Computed values

Task: estimate the PBEsol ΔSCF on r²SCAN+rVV10 geometries result for a surface Ta atom (bonded to H and 5 N, and to B of the adsorbate; 0.6 Å below the adsorbate-free surface's top heavy atom; one of 2 alike) beside reacted B2H6 (rearranged) on adsorbate-free cubic-phase TaN(100) with structural distortion (areal coverage of 0.65 per square nanometer) (remark: its lab check passed, but had no case like this; the thin slab distorts; the surface is metastable, as it has a lower form; the slab is probably too thin, so it may be 0.4 eV off; other products may be lower).
Answer: ΔEB(Ta 4f7/2) relative to the substrate line -0.29 eV